First-principles data

Task: estimate the r²SCAN result for delafossite AgAlO2 (space group R-3m).
Answer: rms displacement along one axis at 0 K (Ag) 0.037 Å, rms displacement along one axis at 0 K (Al) 0.042 Å and rms displacement along one axis at 0 K (O) 0.049 Å

Q: What does r2SCAN+rVV10 give for C3H5AgOS2 (space group #14)?
A: The rms displacement along one axis at 0 K (Ag) is 0.053 Å, the rms displacement along one axis at 0 K (H) is 0.152 Å, the rms displacement along one axis at 0 K (C) is 0.070 Å, the rms displacement along one axis at 0 K (O) is 0.069 Å and the rms displacement along one axis at 0 K (S) is 0.060 Å.

Q: What does r²SCAN give for ordered Cd0.5Zn0.5GeAs2 (space group #82)?
A: The rms displacement along one axis at 0 K (Cd) is 0.044 Å, the rms displacement along one axis at 0 K (Zn) is 0.049 Å, the rms displacement along one axis at 0 K (Ge) is 0.041 Å and the rms displacement along one axis at 0 K (As) is 0.042 Å.

Q: What does r2SCAN+U give for SrV2O5 (space group Pmmn)?
A: The rms displacement along one axis at 0 K (Sr) is 0.041 Å, the rms displacement along one axis at 0 K (V) is 0.038 Å and the rms displacement along one axis at 0 K (O) is 0.058 Å.

Task: estimate the r²SCAN result for monoclinic Al3B4O12Pr.
Answer: rms displacement along one axis at 0 K (Pr) 0.033 Å, rms displacement along one axis at 0 K (Al) 0.043 Å, rms displacement along one axis at 0 K (B) 0.049 Å and rms displacement along one axis at 0 K (O) 0.052 Å

Task: estimate the r²SCAN result for FeAsP (space group P21/c).
Answer: rms displacement along one axis at 0 K (Fe) 0.034 Å, rms displacement along one axis at 0 K (As) 0.034 Å and rms displacement along one axis at 0 K (P) 0.042 Å

Task: estimate the r²SCAN result for α-P4Ru (space group #14).
Answer: rms displacement along one axis at 0 K (Ru) 0.030 Å and rms displacement along one axis at 0 K (P) 0.042 Å

Task: estimate the r2SCAN+rVV10 result for F6SnZr (space group #13).
Answer: rms displacement along one axis at 0 K (Zr) 0.034 Å, rms displacement along one axis at 0 K (Sn) 0.041 Å and rms displacement along one axis at 0 K (F) 0.065 Å

Task: estimate the r2SCAN+U result for ZnCoPdO4 (space group Imma).
Answer: rms displacement along one axis at 0 K (Zn) 0.041 Å, rms displacement along one axis at 0 K (Co) 0.040 Å, rms displacement along one axis at 0 K (Pd) 0.029 Å and rms displacement along one axis at 0 K (O) 0.052 Å

Q: What does r2SCAN+U give for NiO3V (space group #2)?
A: The rms displacement along one axis at 0 K (Ni) is 0.039 Å, the rms displacement along one axis at 0 K (V) is 0.037 Å and the rms displacement along one axis at 0 K (O) is 0.052 Å.

Task: estimate the r²SCAN result for clinopyroxene O3SiZn.
Answer: rms displacement along one axis at 0 K (Zn) 0.044 Å, rms displacement along one axis at 0 K (Si) 0.041 Å and rms displacement along one axis at 0 K (O) 0.056 Å

Q: What does r2SCAN+U give for Mg6MnNiO8 (space group #123)?
A: The rms displacement along one axis at 0 K (Mg) is 0.048 Å, the rms displacement along one axis at 0 K (Ni) is 0.038 Å, the rms displacement along one axis at 0 K (Mn) is 0.039 Å and the rms displacement along one axis at 0 K (O) is 0.052 Å.

Q: What does r2SCAN+rVV10 give for Nb4SiTe4 (space group #55)?
A: The rms displacement along one axis at 0 K (Nb) is 0.034 Å, the rms displacement along one axis at 0 K (Si) is 0.042 Å and the rms displacement along one axis at 0 K (Te) is 0.038 Å.

Task: estimate the r2SCAN+rVV10 result for GaGeSb (space group #164).
Answer: rms displacement along one axis at 0 K (Ga) 0.046 Å, rms displacement along one axis at 0 K (Ge) 0.044 Å and rms displacement along one axis at 0 K (Sb) 0.040 Å

Q: What does r²SCAN give for LaO6SbSn (space group #149)?
A: The rms displacement along one axis at 0 K (La) is 0.035 Å, the rms displacement along one axis at 0 K (Sn) is 0.031 Å, the rms displacement along one axis at 0 K (Sb) is 0.030 Å and the rms displacement along one axis at 0 K (O) is 0.056 Å.

Task: estimate the r²SCAN result for B4DyNi (space group #139).
Answer: rms displacement along one axis at 0 K (Dy) 0.030 Å, rms displacement along one axis at 0 K (Ni) 0.037 Å and rms displacement along one axis at 0 K (B) 0.054 Å

Q: What does r²SCAN give for CaGa2O4 (space group #14)?
A: The rms displacement along one axis at 0 K (Ca) is 0.051 Å, the rms displacement along one axis at 0 K (Ga) is 0.038 Å and the rms displacement along one axis at 0 K (O) is 0.060 Å.

Task: estimate the r²SCAN result for SrAg2V4O12 (space group P4/nbm).
Answer: rms displacement along one axis at 0 K (Ag) 0.047 Å, rms displacement along one axis at 0 K (Sr) 0.041 Å, rms displacement along one axis at 0 K (V) 0.042 Å and rms displacement along one axis at 0 K (O) 0.065 Å

Q: What does r2SCAN+rVV10 give for CdIn2SiAs4 (space group I-42m)?
A: The rms displacement along one axis at 0 K (Cd) is 0.046 Å, the rms displacement along one axis at 0 K (In) is 0.042 Å, the rms displacement along one axis at 0 K (Si) is 0.049 Å and the rms displacement along one axis at 0 K (As) is 0.042 Å.

Q: What does r²SCAN give for LiLuO8W2 (space group #13)?
A: The rms displacement along one axis at 0 K (Li) is 0.096 Å, the rms displacement along one axis at 0 K (Lu) is 0.032 Å, the rms displacement along one axis at 0 K (W) is 0.029 Å and the rms displacement along one axis at 0 K (O) is 0.056 Å.

Q: What does r²SCAN give for Na4BiIn3S8 (space group R-3m)?
A: The rms displacement along one axis at 0 K (Na) is 0.072 Å, the rms displacement along one axis at 0 K (Bi) is 0.034 Å, the rms displacement along one axis at 0 K (In) is 0.040 Å and the rms displacement along one axis at 0 K (S) is 0.053 Å.

Q: What does r²SCAN give for Cs2F6NaTl (space group #225)?
A: The rms displacement along one axis at 0 K (Cs) is 0.045 Å, the rms displacement along one axis at 0 K (Na) is 0.064 Å, the rms displacement along one axis at 0 K (Tl) is 0.033 Å and the rms displacement along one axis at 0 K (F) is 0.074 Å.

Task: estimate the r2SCAN+rVV10 result for BaCuLaTe3 (space group #62).
Answer: rms displacement along one axis at 0 K (Ba) 0.043 Å, rms displacement along one axis at 0 K (La) 0.038 Å, rms displacement along one axis at 0 K (Cu) 0.057 Å and rms displacement along one axis at 0 K (Te) 0.040 Å

Q: What does r²SCAN give for B12Zr (space group #225)?
A: The rms displacement along one axis at 0 K (Zr) is 0.038 Å and the rms displacement along one axis at 0 K (B) is 0.053 Å.

Q: What does r2SCAN+rVV10 give for B3H8Na (space group #31)?
A: The rms displacement along one axis at 0 K (Na) is 0.086 Å, the rms displacement along one axis at 0 K (B) is 0.078 Å and the rms displacement along one axis at 0 K (H) is 0.151 Å.

Task: estimate the r2SCAN+rVV10 result for ScSiSe3 (space group R-3).
Answer: rms displacement along one axis at 0 K (Sc) 0.049 Å, rms displacement along one axis at 0 K (Si) 0.049 Å and rms displacement along one axis at 0 K (Se) 0.043 Å

Q: What does r2SCAN+rVV10 give for BaS3Sr2 (space group #164)?
A: The rms displacement along one axis at 0 K (Ba) is 0.039 Å, the rms displacement along one axis at 0 K (Sr) is 0.043 Å and the rms displacement along one axis at 0 K (S) is 0.054 Å.

Task: estimate the r2SCAN+rVV10 result for ordered Mg0.25Hg0.75Te (space group #121).
Answer: rms displacement along one axis at 0 K (Mg) 0.065 Å, rms displacement along one axis at 0 K (Hg) 0.050 Å and rms displacement along one axis at 0 K (Te) 0.044 Å

Q: What does r²SCAN give for BeSe (space group #136)?
A: The rms displacement along one axis at 0 K (Be) is 0.068 Å and the rms displacement along one axis at 0 K (Se) is 0.040 Å.

Task: estimate the r²SCAN result for GaAlP2 (space group I-42d).
Answer: rms displacement along one axis at 0 K (Ga) 0.042 Å, rms displacement along one axis at 0 K (Al) 0.051 Å and rms displacement along one axis at 0 K (P) 0.047 Å

Q: What does r²SCAN give for Ag2GeMn2S6 (space group #12)?
A: The rms displacement along one axis at 0 K (Ag) is 0.059 Å, the rms displacement along one axis at 0 K (Mn) is 0.048 Å, the rms displacement along one axis at 0 K (Ge) is 0.043 Å and the rms displacement along one axis at 0 K (S) is 0.052 Å.

Q: What does r²SCAN give for HoPdZn (space group P-62m)?
A: The rms displacement along one axis at 0 K (Ho) is 0.036 Å, the rms displacement along one axis at 0 K (Pd) is 0.041 Å and the rms displacement along one axis at 0 K (Zn) is 0.048 Å.